DFT results

Within SOGGA11, ScAgSnS4 [Imma] is found to have an electron effective mass of 0.24 electron masses.